Calculated properties

amorphous InGaZnO4, Ga atom (neighbours O at 1.80, 1.87, 1.87 and 1.90 Å; nearest metal In at 3.03 Å; 4.41 Å from the defect) at an O vacancy (charge +1; the missing O was bonded to 2 Ga and 1 Zn; nearest metals Ga at 1.1 Å, Zn at 2.1 Å, Ga at 2.8 Å, Ga at 3.0 Å and Ga at 3.2 Å) by LAK on r²SCAN geometries (remark: a learned potential made the glass; this form is never the stable one in HSE06) -> s-like net spin within the atom's PAW radius 0.003 electrons, atomic p spin population (PAW sphere) 0.003 electrons, d-projected spin population within the atomic PAW sphere 0.001 electrons
amorphous In-Ga-Zn oxide (In:Ga:Zn = 1:3:6), Ga atom (neighbours O at 1.83, 1.85 and 1.87 Å; nearest metal Zn at 3.01 Å; 1.8 Å from the defect) with the most spin in its sphere at an O vacancy (charge +1; the missing O was bonded to 1 Ga and 3 Zn; nearest metals Zn at 1.8 Å, Ga at 1.8 Å, Zn at 2.4 Å, Zn at 2.7 Å and Zn at 3.3 Å) by LAK on r²SCAN geometries (remark: a learned potential made the glass; this form is never the stable one in HSE06) -> s-like net spin within the atom's PAW radius 0.076 electrons, atomic p spin population (PAW sphere) 0.093 electrons, d-projected spin population within the atomic PAW sphere 0.006 electrons
amorphous phase of In-Ga-Zn-O with 2:1:3 cation stoichiometry, In atom (neighbours O at 2.03, 2.17, 2.20 and 2.27 Å; nearest metal Zn at 2.78 Å; 1.98 Å from the defect) with the most spin in its sphere at an O vacancy (charge +1; the missing O was bonded to 1 In and 2 Zn; nearest metals Zn at 1.6 Å, In at 2.0 Å, Zn at 2.5 Å, Zn at 3.3 Å and Zn at 3.4 Å) by LAK on r²SCAN geometries (remark: a learned potential made the glass; the structure isn't a minimum in HSE06; it may ionize in a larger cell; this form is never the stable one in HSE06) -> s-like net spin within the atom's PAW radius 0.077 electrons, atomic p spin population (PAW sphere) 0.059 electrons, d-projected spin population within the atomic PAW sphere 0.014 electrons
amorphous Ga-Zn-O with Ga:Zn = 1:1, O atom (neighbours Ga at 1.83 Å (which has 3 O), Ga at 1.86 Å (4 O), Zn at 2.18 Å (4 O); 2.8 Å from the defect) at an O vacancy (charge +1; the missing O was bonded to 1 Ga and 2 Zn; nearest metals Zn at 1.7 Å, Ga at 1.9 Å, Zn at 2.1 Å, Ga at 3.1 Å and Ga at 3.4 Å) by DFT-r2SCAN (remark: a learned potential made the glass; this form is never the stable one in HSE06) -> s-like net spin within the atom's PAW radius 0.004 electrons, atomic p spin population (PAW sphere) 0.078 electrons
amorphous phase of In-Ga-Zn-O with 2:1:1 cation stoichiometry, In atom (neighbours O at 2.05, 2.07, 2.10, 2.10 and 2.34 Å; nearest metal Ga at 3.12 Å; 5.44 Å from the defect) at an O vacancy (charge +1; the missing O was bonded to 3 In and 1 Zn; nearest metals Zn at 1.9 Å, In at 2.0 Å, In at 2.4 Å, In at 2.7 Å and Zn at 3.5 Å) by DFT-r2SCAN (remark: a learned potential made the glass; this form is never the stable one in HSE06) -> s-like net spin within the atom's PAW radius 0.002 electrons, atomic p spin population (PAW sphere) 0.001 electrons, d-projected spin population within the atomic PAW sphere 0.000 electrons
amorphous Ga₂O₃, Ga atom (neighbours O at 1.88, 1.90, 1.92 and 2.29 Å; nearest metal Ga at 2.63 Å; 2.8 Å from the defect) with the most spin in its sphere at an O vacancy holding one H (charge 0; as H on metal; the missing O was bonded to 3 Ga; nearest metals Ga at 1.7 Å, Ga at 1.9 Å, Ga at 2.1 Å, Ga at 2.8 Å and Ga at 3.1 Å) by DFT-r2SCAN (remark: a learned potential made the glass; this form is never the stable one in HSE06) -> s-like net spin within the atom's PAW radius 0.122 electrons, atomic p spin population (PAW sphere) 0.075 electrons, d-projected spin population within the atomic PAW sphere 0.012 electrons
amorphous phase of In-Ga-Zn-O with 3:1:1 cation stoichiometry, In atom (neighbours O at 2.12, 2.15, 2.15, 2.17 and 2.34 Å; nearest metal In at 3.13 Å; 2.12 Å from the defect) with the most spin in its sphere at an O vacancy (charge +1; the missing O was bonded to 3 In and 1 Zn; nearest metals In at 2.1 Å, In at 2.3 Å, Zn at 2.6 Å, In at 2.7 Å and Zn at 2.9 Å) by HSE06 on r²SCAN geometries (remark: a learned potential made the glass; it may ionize in a larger cell; this form is never the stable one in HSE06) -> s-like net spin within the atom's PAW radius 0.056 electrons, atomic p spin population (PAW sphere) 0.027 electrons, d-projected spin population within the atomic PAW sphere 0.007 electrons
amorphous In-Zn-O with In:Zn = 1:3, O atom (neighbours Zn at 1.97 Å (which has 4 O), Zn at 2.03 Å (4 O), In at 2.19 Å (5 O), In at 2.39 Å (6 O); H at 2.18 Å; 2.18 Å from the defect) at interstitial H (charge 0; as H on metal; nearest metals Zn at 1.7 Å, Zn at 1.9 Å, In at 2.1 Å, In at 2.7 Å and Zn at 3.1 Å) by LAK on r²SCAN geometries (remark: a learned potential made the glass; the structure isn't a minimum in HSE06; this form is never the stable one in HSE06) -> s-like net spin within the atom's PAW radius 0.005 electrons, atomic p spin population (PAW sphere) 0.126 electrons